Calculated properties

According to r2SCAN+rVV10, octafluorocyclobutane adsorbed on GaN(0001), with OH on three in four of the top Ga atoms and H2O on the rest (non-dissociative adsorption, θ = 0.95 nm⁻²) (remark: the slab has an unscreened polarization field; the surface is metastable, as it has a lower form) has a minimum nonbonded F(ads)···H(surf) distance of 2.33 Å and a largest C-F bond length change upon adsorption of 0.010 Å.